Computed values

DFT-r2SCAN gives ZrO2 with the monoclinic P21/c structure, Al acceptors on 12.5% of the cation sublattice, O-site vacancies (3.12%) providing charge compensation (no applied stress, one SQS realization with cell contents Zr28Al4O62) (remark: not checked against measurements) a minimum pseudocubic lattice parameter of 5.088 angstrom, a middle pseudocubic lattice parameter of 5.190 angstrom and a long-axis lattice parameter of the pseudocubic cell of 5.281 angstrom.
PBE0-D3(BJ)//ωB97X-D3(BJ) predicts that the gas-phase dipolar dissociation e⁻ + Fe(CO)(NO) → Fe(NO)⁻ + CO⁺ + e⁻ (remark: not checked against measurements) has a thermodynamic energy threshold E_thr at 0 K of 14.26 eV.
DFT-r2SCAN gives Nb on Si's site in alpha-quartz SiO2 in P3221 (in its lowest form at each charge) (remark: not checked against measurements) a charge-state transition level (0/+1) referenced to the VBM of 3.92 eV, a pressure dependence of the (+1/0) level above E_V, d(E_T − E_V)/dP of 22 meV/GPa and a pressure coefficient of the depth of the (+1/0) charge transition level below the conduction band edge of 71 meV/GPa.
r²SCAN+rVV10 predicts that Ir ad-cluster of 2 atoms on Co(0001) (most stable cluster geometry obtained, surface reaction not included) (remark: this method missed its lab check) has an energy gain per atom on clustering of isolated adatoms (positive if clustering is favorable) of 0.13 eV, an energy cost of splitting off one atom as an isolated adatom of 0.26 eV, a per-atom energy with the bulk metal as zero of 1.60 eV and an energy released per atom on forming the adsorbed cluster from free gas-phase atoms (positive if exothermic) of 5.98 eV.
DFT-HSE06 predicts that wurtzite GaN with 33.3% Sc on the cation sublattice, the Sc atoms occupying only every other basal plane (unstrained Ga32Sc16N48 supercell) (remark: the same calculation in r2SCAN+rVV10 missed its lab check) has a high-frequency relative permittivity ε_∞ perpendicular to c of 5.46 and an ε∞ (E ∥ c) of 5.43.
HSE06 (partly with r²SCAN force constants) + T-matrix and Boltzmann transport predicts that the fluorine interstitial (F_i) in 3C-silicon carbide ([defect] = 1×10²⁰ cm⁻³, q = -1, ignoring scattering from mobile carriers) (remark: the same calculation in r2SCAN missed its lab check on dopants that give free carriers; the defect's scattering is probably a little low; may not be converged in the phonon mesh) has a lattice thermal conductivity at 300 K with a boundary scattering length of 20 nm of 32.0 W/m·K, a lattice thermal conductivity at 300 K with a boundary scattering length of 100 nm of 77.4 W/m·K and a lattice thermal conductivity at 300 K with a boundary scattering length of 1000 nm of 161 W/m·K.
optB88-vdW on rev-vdW-DF2 geometries gives an ordered monolayer of the sulfonic acid C8H18O3S (R-SO3H → RSO3* + H*, R = octyl, H* on a surface anion) on bare monoclinic WO3(001) (1.84 molecules per nm², 1 per cell) (remark: this kind of calculation missed its lab check; such changes were mostly too negative; protons moved, so the layer isn't quite the equation's product) a WF shift vs. uncoated substrate (flat-band vacuum-level step) of -0.75 eV.
scalar-relativistic r²SCAN gives a free pair of neutral ruthenium and gold atoms (lowest-energy state found, μ > 0 for Au(δ+) polarity) a μ(R = 0.4 Å) of -0.22 D, a μ(R = 0.45 Å) of -1.05 D, a μ(R = 0.5 Å) of -3.39 D, a μ(R = 0.6 Å) of -3.83 D, a μ(R = 0.7 Å) of -1.66 D and a μ(R = 0.8 Å) of -1.13 D.
PBE0-D3(BJ)/SMD//B3LYP-D4 predicts that the reaction in water in which HO2⁻ oxidizes the Ge–Si bond of Ge(OSiH3)(SiH3)2-SiH3 (a molecular model of SiGe underneath its native oxide) (1 M etchant, +3 explicit H2O, multi-step oxidation) (remark: this method missed its lab check) has a Gibbs free energy of the reactant complex relative to the separated reactants at 25 °C of 17.2 kJ mol⁻¹, a free energy of intermediate 1 (adduct) at 25 °C with respect to the separated reactants of 9.9 kJ mol⁻¹, a Gibbs energy of the second transition state relative to the separated reactants (Si-O forms and Ge-O breaks, 25 °C) of 24.9 kJ/mol, a Gibbs energy of the second intermediate relative to the separated reactants (with the bond whole, 25 °C) of 5.6 kJ/mol, a Gibbs energy of the third transition state relative to the separated reactants (Ge-O forms, Ge-Si breaks, O-O breaks and H transfer, 25 °C) of 20.5 kJ/mol and a G(product complex) − G(separated reactants) at 25 °C of -419.5 kJ mol⁻¹.
PBEsol on rescaled r²SCAN geometries (VASP) gives Si_P at the (111) CTB in GaP (gallium phosphide) in F-43m, #216 (rotational twin, charge state -1) (remark: not checked against measurements; uncertain by about 0.005 eV from the potential step across the fault) a dopant segregation energy at the site closest to the fault plane, taken from the side of the polar fault with the lower dopant energy, negative values meaning segregation is favored of 0.008 eV and a dopant segregation energy at the most favorable site near the fault, taken from the side of the polar fault with the lower dopant energy, negative values meaning segregation is favored of -0.002 eV.
ωB97M-V//PBE0-D3(BJ) predicts that the gas-phase reaction Fe(acac)3 + NH3 → Fe(NH2)(acac)2 + Hacac (acac: acetylacetonato) (remark: not checked against measurements; a ground state's spin is unsure) has a molar enthalpy of reaction, Δ_rH_m, at 298 K of 96.0 kJ mol⁻¹, a reaction free energy at 298 K and 1 bar of 79 kJ mol⁻¹, a reaction free energy at 500 K and 1 bar of 65 kJ mol⁻¹ and a reaction free energy at 700 K and 1 bar of 51 kJ mol⁻¹.
DFT (LDA) predicts that polar orthorhombic (Pca21) HfO2 ((101) film at +1% biaxial strain, single domain, axis 1 the long one and 3 along the polarization as counted from fluorite) (remark: not checked against measurements) has a C11 of 410 GPa, a C22 of 420 GPa, a C33 of 401 GPa, a C23 of 136 GPa, a C13 of 126 GPa and a C12 of 157 GPa.
LAK on r²SCAN geometries gives an O atom (bonded to 1 In and 2 Ga; 2.68 Å from the defect) at an O vacancy (charge +2; the missing O was bonded to 1 In, 1 Ga and 1 Zn; nearest metals Ga at 2.3 Å, In at 2.5 Å, Zn at 2.7 Å, Ga at 2.7 Å and Ga at 3.2 Å) in a-InGaZnO4 (remark: such values missed their lab check; a learned potential made the glass) a ¹⁷O QCC (C_Q) of 5.90 MHz.
harmonic transition-state theory on RPBE//rev-vdW-DF2 gives the reaction BH3* → BH2* + H* on Ru(0001) precovered with 2.5 acac per nm² (1.59 nm² cell, acac: acetylacetonate) a log10 of the forward rate constant in s⁻¹ at 200 °C of 13.0, a log10 of the forward rate constant in s⁻¹ at 300 °C of 13.1, a log10 of the forward rate constant in s⁻¹ at 400 °C of 13.1 and a log10 of the reverse reaction rate per site in s⁻¹ at unit coverages and 300 °C of 11.7.
ωB97M-V/SMD//B3LYP-D4 with no outer waters predicts that the aqueous conversion of [In(C2H3O2)(H2O)5]²⁺ (octahedral, singlet, ligand bound by 1 carboxyl O) to [In(C2H3O2)(H2O)5]²⁺ (pentagonal bipyramidal, singlet, ligand bound by 2 carboxyl O) (ligand, in any protonation state: acetate) (remark: not checked against measurements) has a standard ΔG at 25 °C of -1.1 kJ mol⁻¹.
RPBE ΔSCF on r²SCAN+rVV10 geometries predicts that a Ti atom (in Cl2Ti; bonded to 2 Cl, and to 4 W of the surface) of reacted TiCl4 (split into Cl2Ti (on W) and 2 × Cl (on W)) on pristine W(110) (surface coverage 0.88 nm⁻²) (remark: not checked against measurements; other products may be lower; less sure for a transition metal in a compound) has a ΔBE(Ti 2p3/2) vs. Ti bonded to 4 Cl in gas-phase TiCl4, after adding the work function Φ of the adsorbate-free surface of -5.79 eV.